{"compound": "chalcopyrite CuBS2", "system": "Mn-on-Cu substitution, 1 out of 8", "method": "r2SCAN", "net spin moment of the cell [μB]": 4, "largest spin moment on one atom [μB]": 3.552}
{"compound": "VB3", "space_group": "R-3m", "system": "neutral B-site vacancy (4-fold site), 32-atom supercell", "method": "r2SCAN", "mean outward shift of the defect site's first shell of neighbours [Å]": -0.007, "largest shift of a host atom [Å]": 0.158}